According to r2SCAN+rVV10, BeMgF$_{4}$ (Cmcm, orthorhombic) has a minimum optical vibrational frequency of 145 cm⁻¹, an ω$_{max}$(Γ) with LO–TO splitting of 1003 cm⁻¹ and a total bandwidth of hyperbolic dispersion of 547 cm⁻¹.

According to r²SCAN, HfCs$_{2}$O$_{3}$ (Cmcm, orthorhombic) has a volume per atom of 21.5 A^3/atom.

At the r²SCAN level, Zr$_{3}$GeO$_{8}$ (I-42m, tetragonal) shows a wave-like tunneling fraction of the lattice thermal conductivity at 300 K from the Boltzmann transport equation with r2SCAN of 11 %, a ratio of maximum to minimum directional lattice thermal conductivity at 300 K from the Boltzmann transport equation with the r2SCAN functional of 1.31, a r2SCAN BTE phonon thermal conductivity κ$_{ph}$ in the direction of poorest heat conduction at 300 K of 3.72 W m⁻¹ K⁻¹, a mean relative spectral width of the phonon modes at 300 K from Boltzmann transport theory at the r²SCAN level of 2.3 %, a phonon thermal conductivity κ$_{ph}$ in the direction where it is highest, from the Boltzmann equation with r2SCAN at 300 K of 4.86 W m⁻¹ K⁻¹ and a phonon mean-free-path at a normalised accumulated thermal conductivity of 0.5 at 300 K (Peierls–Boltzmann equation, r²SCAN) of 9.9 nm.

According to r²SCAN, Zr$_{3}$Lu (Pm-3m, cubic) has an E$_{f}$ of 0.11 eV per atom.

At the r2SCAN+rVV10 level, LiNaTe (P6$_{3}$mc, hexagonal) shows an E$_{f}$ of -1.13 eV per atom.

At the r2SCAN+rVV10 level, wurtzite MgS shows a total magnetic moment per atom of 0.00 μ_B/atom.

At the r2SCAN's bands fitted to HSE06's (with spin-orbit coupling) level, sulvanite-type TaCu$_{3}$Se$_{4}$ (P-43m, cubic) (temperature: 300, bands: hse06, doping: 19) shows a band gap E$_{g}$ used in the calculation (HSE06 including spin–orbit interaction, overlap counted as negative) of 2.49 eV.

According to r²SCAN, LaAg2In (Fm-3m) has a total magnetic moment per atom of 0.00 μ_B/atom.